Calculated properties

## H-decorated V_O near the interface between the (001) face of monoclinic HfO₂ and amorphous SiO₂, z = 2.5 Å into m-HfO₂, with z = 0 at interface 1
r2SCAN results
remark: one site in one model; the passivant doesn't stay bonded at the defect; a nearby site is lower; a lower state of another sort isn't counted; its depth differs with its charge; the same calculation in HSE06 missed its lab check
transition level above valence band of monoclinic HfO2 (+3/+1): 1.88 eV